DFT results

According to r2SCAN, the (001) surface of Sc2Te3 [Fddd] (12.2 Å film) has an ionization potential (IP) of 5.2 eV. At the r²SCAN+D3(BJ) level, a sheet of HfPt2S3Se3 [Cm] (1 layer) (remark: doubtful) shows an ionization potential (IP) of 5.8 eV.